formula	space group	theory	remark	result
orthorhombic RhY2Ge3	#25	DFT (r2SCAN)	-	number of electrons in occupied 4d states per Y atom 2.0; centroid of the occupied Y 4d PDOS (E_F = 0) -2.56 eV; number of electrons in occupied 4d states per Rh atom 8.5; centroid of the occupied Rh 4d PDOS (E_F = 0) -2.51 eV; number of electrons in occupied 4s states per Ge atom 1.3; centroid of the occupied Ge 4s PDOS (E_F = 0) -9.09 eV
orthorhombic CoBaGe	#67	r2SCAN+rVV10	-	formation energy from the elements -0.36 eV/atom
orthorhombic Au2PtLa5	#55	DFT (r2SCAN)	-	width of the energy range where the principal components of Re ε differ in sign 0.00 eV; avg. Im ε_inter for λ from 800 to 2500 nm 48
orthorhombic Mg2YCa2	#65	DFT (r2SCAN)	-	density of states at the Fermi level 0.83 per eV per atom
tetragonal InAg2Y2	#127	DFT (r2SCAN)	-	shear elastic modulus 28.3 GPa; Young's modulus of elasticity 75.3 GPa; Poisson's coefficient ν 0.33; calculated density 7.09 g cm⁻³; bulk modulus of elasticity 72.9 GPa; elastic anisotropy (universal index) 0.83
trigonal VPuCsI6	#149	r2SCAN+U+rVV10	-	μ_0M_s 0.22 T
orthorhombic InSr2SbTe5	#36	r2SCAN+rVV10	-	absolute value of the nuclear quadrupole coupling constant of antimony 102 MHz; highest Sb NQR frequency 30.6 MHz
hexagonal In3Ag2CuMg3	#189	DFT (r2SCAN)	metallic, and in good metals electrons carry most of the heat	ratio of bulk modulus to shear modulus 2.36; longitudinal sound velocity 3.99 km/s; shear wave velocity 2.08 km/s; average speed of sound 2.32 km/s; θ_D 257 K; glass limit of κ_lat 0.63 W m⁻¹ K⁻¹
trigonal AuNiAs2	#164	DFT (r2SCAN)	-	Re(ε) at 633 nm -11; ε_2 at 633 nm 24
tetragonal Zn6AgNb	#123	DFT (r2SCAN)	-	avg. Im ε_inter for λ from 800 to 2500 nm 24
trigonal IrInSrO6	#163	DFT (r2SCAN)	-	absolute value of the nuclear quadrupole coupling constant of indium 111 MHz; highest In NQR frequency 18.4 MHz; V_zz at the O nucleus 5.83 ×10²¹ V/m²; asymmetry parameter η of the O EFG tensor 0.37; absolute value of the nuclear quadrupole coupling constant of oxygen 3.61 MHz; highest O NQR frequency 1.06 MHz
monoclinic TaZrCa2N4	#10	DFT (r2SCAN)	-	volume per atom 12.6 A^3/atom